At the r²SCAN level, the recoil ejection of Cl from the surface of initially adsorbate-free Cu(110) slab with Cl added at an areal density of 1.4 nm⁻² (topmost Cl, bonded to 2 Cu atoms of the slab, initial velocity along the outward normal, 0.72 nm² supercell, T = 0 K) shows a mean length of its Cl-Cu bonds to the surface (before the kick) of 2.24 Å, a Bader charge on the kicked Cl atom before the kick of -0.56 e and an average Bader charge on the bonded Cu neighbours prior to recoil of 0.20 e.